Calculated properties

compound	space group	functional	result
monoclinic YH<sub>2</sub>S<sub>2</sub>I	P2<sub>1</sub>/m, no. 11	r2SCAN+D4	net magnetic moment 0.00 μB/atom
cubic ordered TlI<sub>0.5</sub>Br<sub>0.5</sub>	Fm-3m, no. 225	r2SCAN+rVV10	net magnetic moment 0.00 μB/atom
orthorhombic K<sub>3</sub>Ni<sub>2</sub>O<sub>4</sub>	Cmcm, no. 63	PBE	largest atomic moment 0.35 μB; magnetisation 0.08 T; size of the spin polarisation at Fermi level 100 %; lead of parallel spins over the best other order 1 meV per magnetic atom
rhombohedral NiTiF<sub>6</sub>	R-3, no. 148	r2SCAN+U+rVV10	density 3.83 g/cm³; energy above competing phases -47 meV/atom
Ba3CuPdO5	Imma	r2SCAN	density 6.18 g/cm³; energy above competing phases 67 meV/atom; cohesive energy 4.83 eV/atom
NiP3O9	P1	r2SCAN fit to orders, Monte Carlo	Curie temperature by the fit to orders 8 K
tetragonal CoHf<sub>2</sub>N<sub>2</sub>	I4/mmm, no. 139	r2SCAN	density 12.64 g/cm³; energy above competing phases -21 meV/atom; cohesive energy 6.96 eV/atom; states at Fermi level 0.18 per eV per atom
triclinic Mn(OH)<sub>3</sub>	P1, no. 1	r2SCAN+U+rVV10	volume 7.4 Å³/atom
monoclinic FeGaS<sub>3</sub>	Cm, no. 8	HSE06	calculated least direct gap 2.10 eV
tetragonal Li<sub>4</sub>NiPtSb<sub>2</sub>	I-42d, no. 122	r2SCAN	net magnetic moment 0.00 μB/atom
hexagonal Ta<sub>2</sub>Al<sub>3</sub>C<sub>4</sub>	P6<sub>3</sub>/mmc, no. 194	PBE	shear modulus 145 GPa; Young's modulus 355 GPa
RbPtBi	P213	r2SCAN	volume 33.5 Å³/atom